rhombohedral Cl₈Cs₃MnNa₃ in R3̄m was studied in r²SCAN+U+rVV10, where its net spin moment equals 0.33 Bohr magnetons per atom. rhombohedral Br₆MgRb₂V in R3̄m was studied in r²SCAN+U+rVV10, where its net spin moment equals 0.00 Bohr magnetons per atom. Within r2SCAN, AgMgUS4 in Imma is found to have a net spin moment of 0.00 Bohr magnetons per atom. Within r2SCAN, hexagonal Mo₂Ni₃P in P6₃/mmc is found to have a net spin moment of 0.21 Bohr magnetons per atom. RbK2UTe4 in P2/m was studied in r²SCAN+rVV10, where its net spin moment equals 0.00 Bohr magnetons per atom. Within r²SCAN+U+rVV10, trigonal CaCl₉K₃Mn₂ in P3̄m1 is found to have a net spin moment of 0.00 Bohr magnetons per atom. rhombohedral GdRbSe₂ in R3̄m was studied in r²SCAN+rVV10, where its net spin moment equals 0.00 Bohr magnetons per atom. Gd3Au4Al2 in C2/m was studied in r2SCAN, where its net spin moment equals 0.00 Bohr magnetons per atom. monoclinic Cl₈FeIn₂ in C2/m was studied in r²SCAN+U+rVV10, where its net spin moment equals 0.00 Bohr magnetons per atom. LaCo6Ga6 in Immm was studied in r2SCAN, where its net spin moment equals 0.79 Bohr magnetons per atom. Within r2SCAN, monoclinic As₄W₃ in C2/m is found to have a net spin moment of 0.00 Bohr magnetons per atom. Within r2SCAN, hexagonal Co₃Ir in P6̄m2 is found to have a net spin moment of 1.52 Bohr magnetons per atom. Within r²SCAN+U, cubic CrCs₂F₆Tl in Fm3̄m is found to have a net spin moment of 0.00 Bohr magnetons per atom. monoclinic Ag₂AlCaF₈ in P2/m was studied in r2SCAN, where its net spin moment equals 0.08 Bohr magnetons per atom. CsBiCuBr6 in P1 was studied in r²SCAN+rVV10, where its net spin moment equals 0.11 Bohr magnetons per atom. Within r²SCAN+U, tetragonal Ba₂CsF₁₁Fe₂ in I4/mmm is found to have a net spin moment of 0.00 Bohr magnetons per atom. hexagonal CoTe₂Ti₆ in P6̄2m was studied in r2SCAN, where its net spin moment equals 0.00 Bohr magnetons per atom. tetragonal FeIrPdRh in P4mm was studied in r2SCAN, where its net spin moment equals 0.00 Bohr magnetons per atom. CaNi7O12 in Im-3 was studied in r²SCAN+U, where its net spin moment equals 0.30 Bohr magnetons per atom. Within r2SCAN, monoclinic AgBa₃Ga in C2/m is found to have a net spin moment of 0.06 Bohr magnetons per atom. Within r²SCAN+U, rhombohedral CoFe₂O₁₂P₃ in R3̄c is found to have a net spin moment of 0.00 Bohr magnetons per atom. orthorhombic K₂Pd₃S₆U in Fmmm was studied in r2SCAN, where its net spin moment equals 0.17 Bohr magnetons per atom. Cs5Ti2S6 in C2/c was studied in r²SCAN+rVV10, where its net spin moment equals 0.08 Bohr magnetons per atom. Within r²SCAN+U+rVV10, triclinic I₆InMnRb₂ in P1̄ is found to have a net spin moment of 0.00 Bohr magnetons per atom. tetragonal CrZr₄ in I4/m was studied in r2SCAN, where its net spin moment equals 0.00 Bohr magnetons per atom. KEuPd2F8 in I422 was studied in r2SCAN, where its net spin moment equals 0.50 Bohr magnetons per atom. Within r2SCAN, tetragonal CrHf₂Pt in P4/mmm is found to have a net spin moment of 0.17 Bohr magnetons per atom. Within r²SCAN+U, triclinic CrMgMn₅O₂₄P₆ in P1 is found to have a net spin moment of 0.24 Bohr magnetons per atom. Within r2SCAN, Sc2NiP in P21/m is found to have a net spin moment of 0.00 Bohr magnetons per atom. tetragonal Cr₂MoPd₉ in P4/mmm was studied in r2SCAN, where its net spin moment equals 0.00 Bohr magnetons per atom. Within r2SCAN, monoclinic Li₄O₆OsTi in C2 is found to have a net spin moment of 0.00 Bohr magnetons per atom. cubic CoFeGaGe in F4̄3m was studied in r2SCAN, where its net spin moment equals 0.00 Bohr magnetons per atom.